First-principles data

- Mg2HfZr3N6 [C2/m], (010) surface, 4.8 Å film: r2SCAN work function 2.7 eV
- Hf2Ni4ZnIn [P-3m1], (10-10) surface plane, 7.2 Å film: PBEsol work function 4.1 eV
- MgBi2Te4, Pb_Bi defect in a sheet, 1 in 8: PBEsol+D3 (remark: doubtful) work function 5.3 eV
- Zr2Ge, (100) slab, about 10 Å thick, with Sc for the outermost Zr: HSE06 work function 3.4 eV
- Zr6AlN [R-3], (11-20) surface plane, 12.6 Å film: r2SCAN work function 3.6 eV
- BaCuBiAs [P4/nmm], (100) surface plane, 6.5 Å film: HSE06 work function 3.6 eV
- La2Pd6Sn [P-3m1], (10-11) surface plane, 7.7 Å film: optB86b-vdW work function 3.1 eV
- V5Ir4Pt [P4/mmm], (110) surface plane, 7.7 Å film: HSE06 work function 4.9 eV
- TaNi3 [R-3m], (0001) surface plane, 19.2 Å film: r2SCAN+rVV10 work function 5.1 eV
- ScHfP2 [I4_1/amd], (110) surface plane, 5.5 Å film: r2SCAN+SOC work function 4.0 eV
- Sc5GeTe5 [C2/m], (100) surface plane, 6.0 Å film: r2SCAN work function 4.1 eV
- PdTeSe [P2_1/m], (010) surface plane, 9.8 Å film: HSE06 work function 4.8 eV